First-principles data

Within RPBE, a single Ru adatom on Co(0001) is found to have a shortest distance to an Co atom at the most stable adsorption site of 2.36 angstrom, an adatom z coordinate at its ground-state site, with the clean surface's topmost atom at z = 0 of 1.84 angstrom, a Bader charge in the ground-state adsorption site of -0.11 e, a magnitude of the adatom's Hirshfeld magnetic moment (spin only) at the lowest-energy site of 2.07 Bohr magnetons and an energy cost of moving from the fcc to the hcp hollow of -0.073 eV.